Computed values

formula	system	theory	remark	log10 of the bimolecular rate constant in cm³/(molecule·s) at 100 °C (high-pressure limit)	log10 of the bimolecular rate constant in cm³/(molecule·s) at 200 °C (high-pressure limit)	log10 of the bimolecular rate constant in cm³/(molecule·s) at 300 °C (high-pressure limit)	log10 of the bimolecular rate constant in cm³/(molecule·s) at 400 °C (high-pressure limit)
gas-phase protolysis TaH3Cp2 + CH3C(O)OH → TaH2(CH3C(O)O)Cp2 + H2	-	transition-state theory with Eckart tunneling on r2SCAN-D4//ωB97X-D3(BJ)	the same calculation in ωB97M-V missed its lab check on rates; part of the path wasn't followed, so the barrier may be higher	-23.1	-21.4	-20.3	-19.4
the gas-phase protolysis MoO(CH3O)3Cl + CH3OH → MoO(CH3O)4 + HCl	-	transition-state theory with Eckart tunneling on PW6B95-D3(BJ)//ωB97X-D3(BJ)	the same calculation in ωB97M-V missed its lab check on rates	-16.2	-16.0	-15.8	-15.6
reaction of Mo(CH2CHCH2)4 with SiH4 to form Mo(CH2CHCH2)3(SiH3) and CH3CHCH2 in the gas phase	-	transition-state theory with Eckart tunneling on ωB97M-V//ωB97X-D3(BJ)	not checked against measurements; part of the path wasn't followed, so the barrier may be higher	-27.7	-24.5	-22.4	-20.9
reaction of BBr3 with SiHCl3 to form BBr2SiCl3 and HBr in the gas phase	-	transition-state theory with Eckart tunneling on ωB97M-V//ωB97X-D3(BJ)	not checked against measurements	-37.5	-32.8	-29.7	-27.4
the gas-phase ligand exchange SiF4 + SiH(CH3)3 → SiHF3 + SiF(CH3)3	-	transition-state theory with Eckart tunneling on PBE0-D3(BJ)//ωB97X-D3(BJ)	not checked against measurements	-33.5	-29.4	-26.7	-24.8
the gas-phase reaction Ru(C2H5)Cp(CO)2 + Si(O)(OSiH3)2 → Ru(OSi(OSiH3)2(CH2CH3))Cp(CO)2	second reactant: a molecular model of a silanone, which is an Si=O; surface modeled: silica	transition-state theory with Eckart tunneling on r2SCAN-D4//ωB97X-D3(BJ)	not checked against measurements; overstated, as the saddle lies below the reactants	-18.0	-17.7	-17.5	-17.3
gas-phase protolysis MoH2(EtCp)2 + HCl → MoH(EtCp)2Cl + H2	-	transition-state theory with Eckart tunneling on PW6B95-D3(BJ)//ωB97X-D3(BJ)	the same calculation in ωB97M-V missed its lab check on rates	-26.7	-23.8	-21.9	-20.6
gas-phase abstraction Ru(PhEt)(chd) + F → Ru(cyclo[CH2CHCHCHCHCH])(PhEt) + HF	PhEt: ethylbenzene, chd: 1,3-cyclohexadiene	transition-state theory with Eckart tunneling on PBE0-D3(BJ)//ωB97X-D3(BJ)	not checked against measurements; in ωB97M-V at 300 °C it's limited by collisions, so only an upper bound; overstated, as the saddle lies below the reactants	-9.3	-9.2	-9.2	-9.2